First-principles data

Task: estimate the DFT-r2SCAN result for a (10-10) surface slab of SnAgLu (thickness ≈ 8 Å, Li substituted for the outermost Ag).
Answer: DOS near E_F (about ±0.2 eV) 0.618 states/eV per atom

Task: estimate the optB86b-vdW result for a neutral Ti-site vacancy (V_Ti) (site 1 of 3) in Ti3SiO8 in Pm (24-atom supercell, referenced to the pure elements) (remark: doubtful: it includes the strain energy of another functional's geometry).
Answer: E_f 14.5 eV

Task: estimate the r2SCAN+rVV10 result for Ir substituting for Ta in wolframite-type ScTaO4 in P2/c (25% Ir).
Answer: net spin magnetic moment per cell 2 μ_B and highest spin moment of any atom 0.925 μ_B

Task: estimate the DFT-r2SCAN result for CuNaRbSb in P21/m.
Answer: K_0 24 GPa